First-principles data

compound, space group, system, method, calculated E_gap [eV]
CuSbTe, "Pmn2_1, orthorhombic", at the lattice parameters of NiSbTe, r2SCAN, 0.00